Calculated properties

Pt15TcPS15 (P1) by HSE06 hybrid DFT → computed energy gap 0.89 eV